DFT results

Compound	Case	Method	Remark	l = 0 component of the spin population in the atom's PAW augmentation sphere [electrons]	Spin-up minus spin-down p occupancy of the atom's PAW sphere [electrons]
amorphous InGaZnO4	O atom (neighbours Ga at 1.81 Å (which has 4 O), In at 2.17 Å (5 O), In at 2.21 Å (6 O); 3.6 Å from the defect) at an O vacancy holding one H (charge 0; as H on metal; the missing O was bonded to 2 In, 1 Ga and 1 Zn; nearest metals In at 1.9 Å, In at 2.1 Å, Zn at 2.2 Å, Ga at 3.3 Å and Ga at 3.4 Å)	HSE06 on r2SCAN geometries	a learned potential made the glass; it may ionize in a larger cell; this form is never the stable one in HSE06	0.007	0.056